At the r²SCAN+rVV10 level, ordered Cs0.5Rb0.5Br (#123) shows an electron band mass of 0.39 m_e.